Computed values

1. CdSnP₂ (P3m1): PBEsol volume per atom 25.3 Å³ per atom
2. C49 TiSi₂, (001)-oriented surface, 7.2 Å thick layer: PET-OMAD-S (machine-learned potential) γ_surf 1.86 J/m2
3. B20 MnGe, (001)-oriented surface, 9.4 Å thick layer: PBE magnetization M 1.07 μB/atom
4. α-GaGeTe, neutral Cu interstitial (Cuᵢ), 24-atom host supercell, chemical potentials taken from the elemental phases: PBE+D3 (remark: doubtful: it includes the strain energy of another functional's geometry) defect formation enthalpy ΔHf 1.49 eV
5. InAlPSb (R3m): SevenNet-l3i5+D3(BJ) (machine-learned potential) volume per atom 27.5 Å³ per atom
6. MoAl₁₂ (Im-3), neutral Al vacancy (V_Al), supercell of 26 atoms: PBE mean outward displacement of first-shell atoms from the defect site -0.025 Å, maximum displacement of a host atom from its unrelaxed position 0.246 Å
7. quartz-type GeO₂, (0001)-oriented surface, 17.1 Å thick layer: r²SCAN+SOC electron affinity 4.89 eV
8. InGa2AlO6 (R3), Cd substituting for Al, 1 in 4: PBEsol ΔE_sub 7.23 eV
9. PaSb₂ (P4/nmm): PBEsol C33 140.5 GPa, C44 39.65 GPa, Poisson's ratio (Voigt–Reuss–Hill average) 0.289, vL (polycrystal) 3.913 km s⁻¹, vt (polycrystal) 2.132 km s⁻¹, Debye characteristic temperature from elastic data 238.1 K
10. In₂AlAs₃ (I-4m2), (100)-oriented surface, 6.3 Å thick layer: GLLB-SC calculated Eg^dir 1.487 eV
11. rock salt HfN (Fm-3m), (001)-oriented surface, 11.3 Å thick layer: PBE E_vac − EF 2.31 eV [observed: HfN (Fm-3m): work function = 3.7 eV]
12. Ta₂W₂Mo (Cm), (010)-oriented surface, 9.0 Å thick layer: PBEsol E_vac − EF 4.77 eV